r²SCAN with HSE06 band edges run on PdCu3 on InAs (100) (remark: this method failed its lab check) finished: electron barrier height = -0.34 eV, hole barrier height = 0.59 eV
r²SCAN+rVV10 with dielectric-dependent hybrid r²SCAN band edges run on I-42d AgGaSe2(110) on I-42d CdSiAs2(110) (remark: not checked against measurements) finished: barrier height for holes going from AgGaSe2 to CdSiAs2 = -0.54 eV, barrier height for electrons going from CdSiAs2 to AgGaSe2 = -0.47 eV
r²SCAN+rVV10 with HSE06 band edges run on monoclinic Ga2O3 (100) on top of TiPtGe (100) finished: barrier height for holes going from Ga2O3 to TiPtGe = -3.41 eV, barrier height for electrons going from TiPtGe to Ga2O3 = -0.75 eV
r²SCAN+rVV10 with HSE06 band edges run on ZnTe (110) on top of CuAlSe2 (101) finished: barrier height for holes going from ZnTe to CuAlSe2 = 0.33 eV, barrier height for electrons going from CuAlSe2 to ZnTe = 0.05 eV
r²SCAN with hybrid band edges run on amorphous Y0.9Al0.1O1.29N0.14 on 4H-SiC (remark: a learned potential made the glass; this method failed a lab check: barrier for electrons) finished: electron injection barrier = -0.128 eV
a dielectric-dependent hybrid + spin-orbit coupling run on NaNbO3/PbGeO3 heterostructure, strained to PbGeO3 (001) finished: barrier height for holes going from NaNbO3 to PbGeO3 = -1.003 eV, calculated energy gap of NaNbO3 = 3.539 eV, calculated energy gap of PbGeO3 = 0.824 eV
DFT-r2SCAN run on Li on InP(001) finished: interfacial energy per unit area (γ_int) = -2.44 J/m2
r²SCAN+rVV10 run on In2Se3-tet on GaSe finished: interlayer binding energy = 11.91 meV/Å^2, interlayer separation = 3.527 angstrom, potential step due to the interface dipole = 0.026 eV